Calculated properties

According to a learned potential, on a structure that the potential relaxed and DFT didn't, Na2CoO3 in C2/m has a volume by a learned potential, on a structure that it relaxed and DFT didn't of 10.03 Å³ per atom, a formation energy by a learned potential, on a structure that it relaxed and DFT didn't of -1.442 eV per atom and an energy above rivals by a learned potential, on a structure that it relaxed and DFT didn't of 60 meV per atom. According to r2SCAN+U, tetragonal Ca$_2$CoFeO$_6$ in I4/m, #87 has a density of 4.52 g/cm³, an energy above competing phases of 66 meV/atom and a states at Fermi level of 0.04 per eV per atom. According to DFT (r2SCAN), cubic Na$_3$Pt$_4$Ti in I$\bar{4}$3m, #217 has a density of 11.58 g/cm³, an energy above competing phases of 350 meV/atom, a cohesive energy of 4.02 eV/atom and a states at Fermi level of 0.40 per eV per atom. According to r2SCAN+rVV10, Si2NF5 in P21 has a shear modulus of 19 GPa and a Young's modulus of 46 GPa.